First-principles data

When Ta(NMe2)5 adsorbed on bare TiN(100) (coverage 0.86 per nm², intact) is calculated with r2SCAN+rVV10, the Q<sub>Bader</sub>(adsorbate), net is -0.59 e and the change in work function on adsorption (ΔΦ) is -0.21 eV.
When the band of the antisymmetric deformation of CH3 bonded to N (mixed with the antisymmetric deformation of CH3 bonded to C; scissor of CH2 bonded to C and N; 6 modes per cell) at the reacting site after the step O-H* + Hf(NEtMe)4 → O-Hf(NEtMe)3* + HNEtMe on Ge(100)-(2×1), with one OH and one H on each dimer, and every OH on the same side of the row (1.3 nm² cell) is calculated with r2SCAN+rVV10 (remark: the product may have lower forms), the contrib. of named motion to band is 72 %.
When initially bare MgO(100), after adsorbing 0.7 HCl per nm² (1.41 nm² cell) is calculated with r2SCAN+rVV10, the vacuum-level shift ΔE<sub>vac</sub> from the unmodified surface, with the slab-interior potential as reference is 0.88 eV.
We ran r2SCAN on a free-standing 0.23 nm thick (111) film of TiAl [P4/mmm] (indices of the four-atom cell, 1 atomic layer, 300 K, current along [1-10]) (remark: not checked against measurements; magnetic here, unlike the bulk, perhaps spuriously) and found that its Sharvin conductance per unit width is 3.56 G₀/nm, its ballistic conductance per unit area is 1.19 ×10¹⁵ S/m², its conductance per unit cross section relative to bulk in the ballistic limit is 1.42, its fraction of bulk conductivity at the same constant scattering time is 1.77 and its percentage of ballistic conductance carried by majority-spin electrons is 56 %.
When the aqueous half-reaction [Cu(C3H5NO2S)(H2O)3] + e⁻ ⇌ [Cu(C3H5NO2S)(H2O)]⁻ + 2 H2O (ligand, in any protonation state: L-cysteinate) is calculated with ωB97M-V/C-PCM//B3LYP-D4 with no outer waters and a literature proton hydration energy (remark: the same calculation in ωB97M-V/SMD missed its lab check), the standard half-cell reduction potential versus SHE is 0.11 V.
When gadolinium- and scandium-doped Pca2_1 ZrO<sub>2</sub> with the two dopants on 6.25% and 6.25% of the cation sites respectively and 3.12% of the O sites vacant for charge compensation (zero stress, one Zr<sub>28</sub>Gd<sub>2</sub>Sc<sub>2</sub>O<sub>62</sub> special quasirandom structure (SQS)) is calculated with PBEsol (remark: not checked against measurements; a more distorted form of the stress-free polar phase is lower), the lattice parameter a is 5.254 angstrom, the b-axis length is 5.067 angstrom and the lattice parameter c is 5.113 angstrom.
When cleavage of the CHF<sub>2</sub>–H bond in gas-phase CH<sub>2</sub>F<sub>2</sub> is calculated with B2GP-PLYP-D3(BJ)//ωB97X-D3(BJ) (remark: not checked against measurements), the D_0 is 4.21 eV.
We ran r2SCAN+rVV10 on a free-standing (001) film of 6 cation layers cut from β (C2/m) Ga2O3 (indexed on a 12.2 × 3.0 × 5.8 Å cell, bare) (remark: not checked against measurements) and found that its distance between cation planes 1 and 2, counting inward from the surface (average of top and bottom faces) is 2.754 angstrom, its distance between cation planes 2 and 3, counting inward from the surface (average of top and bottom faces) is 2.990 angstrom and its distance between cation planes 3 and 4, counting inward from the surface (average of top and bottom faces) is 2.708 angstrom.
We ran HSE06-D3(BJ)//r2SCAN+rVV10 on the etch step (*Si)3SiH + Cl2(g) → (*Si)2SiHCl + *SiCl (Cl2 breaking the Si-Si back bond) on Si(111) covered by 1 ML H (one per top Si atom) (1.15 nm² surface cell) (remark: not checked against measurements; a ligand bridges two atoms, which the equation doesn't show; other bonds change too) and found that its reaction energy relative to the separated reactants is -0.54 eV.
When the reaction Al* + F* + C2H6(g) → Al(C2H5)* + HF(g) at the added Al atom (originally bonded to 5 F) on α-AlF<sub>3</sub>(01-12) with one extra AlF<sub>3</sub> formula unit (1.92 nm² surface cell) is calculated with RPBE//r2SCAN+rVV10 (remark: not checked against measurements), the reaction energy ΔE for taking up the ligand is 1.84 eV.
We ran r2SCAN on r2SCAN+rVV10 geometries on an interstitial O at the 180° domain wall on (010) in polar orthorhombic (Pca21) Hf0.5Zr0.5O2 (Pbca-type DW (tetragonal-mode reversal, no polar-layer shift), alternating (001) cation planes, charge state -2, defect site (0, 0, 0.5) of the nonpolar parent, 53 Å² of DW per defect) (remark: not checked against measurements; the defect partly reverses its neighbours; the defect changes its form as the wall passes; uncorrected for its images' field, which can attract the wall) and found that its magnitude of the defect energy difference between the two domains is 0.000 eV.
We ran LAK with a full core hole on r2SCAN geometries on an O atom (neighbours Ga at 1.90 Å (which has 4 O), Zn at 2.02 Å (5 O), Zn at 2.07 Å (4 O), Zn at 2.10 Å (5 O); 3.96 Å from the defect) at an O vacancy (charge 0; the missing O was bonded to 1 In, 1 Ga and 1 Zn; nearest metals Ga at 1.4 Å, Zn at 1.5 Å, In at 2.8 Å, Ga at 3.3 Å and Zn at 3.5 Å) in amorphous phase of In-Ga-Zn-O with 1:1:4 cation stoichiometry (remark: such values missed their lab check; a learned potential made the glass) and found that its chemical shift of the O K absorption edge onset vs. the same atom with the defect absent is -0.24 eV and its O K-edge XAS centroid shift vs. the same atom in the defect-free structure is -0.19 eV.
When a free-standing (101) slab of tetragonal (P42/nmc) HfO<sub>2</sub> with 8 cation layers (indexed using lattice constants 3.6 × 3.6 × 5.2 Å, uncoated, variable-cell relaxation in plane, as-cut area basis) is calculated with r2SCAN+rVV10 (remark: not checked against measurements; the film left that phase as it relaxed, and what it became depends on the search), the mean cation Bader charge Q<sub>B</sub> in cation layer 1 from the surface, averaged over the upper and lower faces is 2.64 e, the mean cation Bader charge Q<sub>B</sub> in cation layer 2 from the surface, averaged over the upper and lower faces is 2.64 e, the mean cation Bader charge Q<sub>B</sub> in cation layer 3 from the surface, averaged over the upper and lower faces is 2.64 e and the mean cation Bader charge Q<sub>B</sub> in cation layer 4 from the surface, averaged over the upper and lower faces is 2.64 e.
We ran PBEsol on Au2InGa2 [P63/mmc] (remark: not checked against measurements) and found that its resistivity–mean free path product for transport along a, constant-λ approximation is 10.2 ×10⁻¹⁶ Ω m², its c-axis ρ₀λ figure of merit in the constant-mean-free-path approximation is 17.8 ×10⁻¹⁶ Ω m² and its ρλ averaged over directions at constant λ is 11.9 ×10⁻¹⁶ Ω m².
When one Ti atom on substrate-free graphene with a V<sub>6</sub> hole (one C6 ring removed) and one F attached to each of its 6 rim atoms is calculated with RPBE on r2SCAN+rVV10 geometries (remark: not checked against measurements; a trap on the path costs more to leave), the ΔE‡ for passage through the sheet, relative to the landing site is 0.44 eV.
When the dissociative (e,2e) ionization of gas-phase TeH(CF<sub>3</sub>) to CF<sub>3</sub>⁺ and neutral TeH is calculated with CCSD(T)//ωB97X-D3(BJ) (remark: not checked against measurements), the reaction threshold energy from thermochemistry at 0 K is 11.18 eV.
When a Zn atom (bonded to 4 O at 1.89 to 2.11 Å) in amorphous phase of In-Ga-Zn-O with 3:1:2 cation stoichiometry (non-defective cell, melt-quench realization 4) is calculated with r2SCAN with semicore states (remark: such values missed their lab check; a learned potential made the glass), the zinc-67 quadrupolar coupling C_Q is 30.3 MHz.
We ran scalar-relativistic ωB97M-V on a single gas-phase pair of neutral Cu atoms (b = 0 trajectory on the lowest electronic state found, as a function of relative translational energy) (remark: not checked against measurements) and found that its minimum internuclear distance at a collision energy of 1000 eV is 0.537 angstrom and its minimum internuclear distance at a collision energy of 3000 eV is 0.3832 angstrom.
When the reaction O-H* + MoO2(acac)2 → O-MoO2(acac)* + Hacac (MoO2(acac)2 = bis(acetylacetonato)dioxomolybdenum) on amorphous TiO<sub>2</sub> with 4.1×10¹⁴ OH/cm² (1.46 nm² supercell) is calculated with rev-vdW-DF2//r2SCAN+rVV10 (remark: not checked against measurements; one patch of a glass that a learned potential made), the energy change of reaction from isolated reactants to adsorbed products is -1.39 eV, the reaction energy between isolated reactants and isolated products is -0.61 eV, the overall reaction energy, separated reactants to separated products (annealed surface) is -1.16 eV and the desorption energy E<sub>des</sub> of the gas-phase product is 0.78 eV.
When O<sub>2</sub> as a molecular interstitial in an amorphous oxide with cation composition In:Zn = 1:5 (at a site beside a void where it rests at charge 0 as a triplet O2 molecule, with O bonded to In at 2.62 Å, and O bonded to Zn at 2.44 Å, Fermi level at the conduction band minimum, against O2 gas) is calculated with HISS (remark: a learned potential made the glass; not checked against measurements, and a related check on crystals missed; without dispersion; one site in one model; includes a lasting rearrangement of the glass), the E<sub>form</sub>, charge state -1 is -1.06 eV and the E<sub>form</sub>, charge state -2 is -2.04 eV.
We ran r2SCAN ΔSCF on r2SCAN+rVV10 geometries on a C atom (in C6H15O3Si; bonded to 3 H and C; one of 3 alike) of reacted Si(OEt)4 (split into C6H15O3Si (on Mo and O) and C2H5O (on Mo)) on Mo(110) with half a monolayer of O adsorbed at three-fold hollows in a (2×1) pattern (adsorbate coverage of 0.89 per nm²) (remark: not checked against measurements; other products may be lower; the hole is probably overscreened in this small cell; a charge-transfer final state, so the main line may lie higher) and found that its core-level C 1s binding-energy shift (relative to C bonded to 3 H and C in gaseous Si(OEt)4, after adding the adsorbate-free surface's work function) is 0.38 eV and its final-state (screening) part of the C 1s shift (relative to C bonded to 3 H and C in gaseous Si(OEt)4, after adding the adsorbate-free surface's work function) is -0.93 eV.
We ran harmonic transition-state theory on rev-vdW-DF2 on the reaction SiN(CH3)2* → N(CH3)2* + Si* on Si-terminated tetragonal MoSi2(112) (remark: this method missed its lab check on barriers; no saddle, as the path falls straight to the products) and found that its log10 k<sub>b</sub> (s⁻¹ per site, unit coverages) at 300 °C is 7.8.
When the reaction Si2H6(g) → SiH3* + SiH3* (dissociative adsorption; SiH3 goes to the Si atom and SiH3 to the Sn atom) at the two atoms of one dimer (bare Si and bare Sn) on otherwise H-covered Si(001) with a (2×1) reconstruction (2.36 nm² surface cell) is calculated with r2SCAN+rVV10, the R(Si-Si) in the transition-state geometry, new bond is 2.92 angstrom, the transition-state interatomic distance of the Si–Sn bond made in the reaction is 3.56 angstrom, the TS bond length of the Si–Si bond that is cleaved is 2.42 angstrom and the lower bound on ν‡ (imaginary mode, absolute value) is 113 cm^-1.
We ran r2SCAN + a Boltzmann size-effect model on CrB-type TaB ((111) single crystal, in-plane transport perpendicular to [10-1], fully diffuse surface scattering (p = 0)) (remark: not checked against measurements; its bulk resistivity comes from a calculation that missed its lab check) and found that its ρ(295 K) of a square wire, w = h = 5 nm is 31.8 micro-ohm cm, its ρ(295 K) of a square wire, w = h = 10 nm is 20.2 micro-ohm cm and its ρ(295 K) of a square wire, w = h = 20 nm is 14.1 micro-ohm cm.
When the lutetium germanide Lu<sub>5</sub>Ge<sub>3</sub> [P6<sub>3</sub>/mcm] (at the r2SCAN equilibrium geometry) is calculated with HSE06 + Boltzmann transport with a constant mean free path (remark: the same calculation in r2SCAN missed its lab check), the apparent carrier density 1/(e·abs(⟨R<sub>H</sub>⟩)) at 295 K is 0.525 ×10²² cm⁻³ and the Hall mobility per nanometre of carrier mean free path (T = 295 K) is 3.14 cm²/Vs.
When anatase TiO<sub>2</sub> co-doped with 1 Zn and 2 Ta on Ti sites per 8 formula units (lowest-energy arrangement identified, zero stress, space group Cm (No. 8)) is calculated with r2SCAN+rVV10 (remark: not checked against measurements), the avg. bond distance for Ta is 1.972 angstrom, the Ta effective coordination number is 5.8, the avg. bond distance for Ti is 1.947 angstrom, the Ti effective coordination number is 5.9, the avg. bond distance for Zn is 2.045 angstrom and the Zn effective coordination number is 5.5.
We ran LAK on r2SCAN geometries on an O atom (bonded to 1 In and 3 Zn at 1.89 to 2.47 Å) in amorphous InGaZnO<sub>4</sub> generated with a cooling rate of 3 K/ps (non-defective cell, melt-quench realization 3) (remark: such values missed their lab check; a learned potential made the glass) and found that its nuclear quadrupole coupling constant C_Q of ¹⁷O is 2.29 MHz.
When a vacant silicon site in 4H-SiC (4H polytype, charge -3, spin 1/2, on the quasi-cubic site of Si, about Cs symmetry, nucleus: Si with 4 C at 1.84 to 1.90 Å, 1.84 Å from the atom with the most spin) is calculated with HSE06 (remark: the isotropic part lacks core polarization), the weakest principal silicon-29 hyperfine coupling is 29.5 MHz, the median-magnitude eigenvalue of A(²⁹Si) is 31.0 MHz and the ²⁹Si A-tensor eigenvalue of greatest magnitude is 33.2 MHz.
When HfPtAl intermetallic [P-62c] (at the r2SCAN equilibrium geometry) is calculated with r2SCAN + SOC, the ballistic conductance per unit area across the (0001) plane is 0.283 ×10¹⁵ S/m², the ballistic conductance per unit area across the (10-10) plane is 0.138 ×10¹⁵ S/m², the ballistic conductance per unit area across the (11-20) plane is 0.139 ×10¹⁵ S/m² and the ballistic conductance per unit area across the (10-11) plane is 0.220 ×10¹⁵ S/m².
When the gas-phase dissociative electron attachment e⁻ + SiMe(OH) → Si(OH) + CH3⁻ is calculated with B2GP-PLYP-D3(BJ)//ωB97X-D3(BJ) (remark: not checked against measurements), the reaction threshold energy from thermochemistry at 0 K is 3.12 eV.
When the reaction Co(acac)3(g) + 2 SiH3CH3(g) → CoSi2(s) + 2 CH3CCH(g) + 3 CH2CO(g) + C2H4(g) + 3 CO(g) + 15/2 H2(g) (acac: acetylacetonate) is calculated with RPBE//rev-vdW-DF2 (remark: this method missed its lab check, putting depositions too far uphill), the reaction energy (electronic) is 11.32 eV, the Gibbs free energy of reaction at 200 °C and 1 bar partial pressure of each gas is 0.15 eV, the Gibbs free energy of reaction at 300 °C and 1 bar partial pressure of each gas is -1.81 eV and the Gibbs free energy of reaction at 400 °C and 1 bar partial pressure of each gas is -3.78 eV.
When In(SiCl<sub>3</sub>)Cl⁺ formation from gas-phase In(SiCl<sub>3</sub>)Cl<sub>2</sub> (e⁻ + In(SiCl<sub>3</sub>)Cl<sub>2</sub> → In(SiCl<sub>3</sub>)Cl⁺ + Cl + 2e⁻) is calculated with r2SCAN-D4//ωB97X-D3(BJ) (remark: not checked against measurements), the reaction threshold energy from thermochemistry at 0 K is 10.89 eV.